Calculated properties

[r²SCAN] ordered PtSe0.5S0.5 [No. 115], (101) surface: surface energy σ = 0.8 J/m^2
[GGA-PBEsol] Ti4N5 [No. 87]: density = 4.84 g/cm^3, ΔE vs. competing phases = 70 meV per atom, DOS(E_F) = 0.21 per eV per atom
[r²SCAN+U] CrGe2O6 [P42/mnm]: density = 5.78 g/cm^3
[r²SCAN] Y2Rh2Ga [No. 71]: net magnetic moment μ = 0.0 μB/atom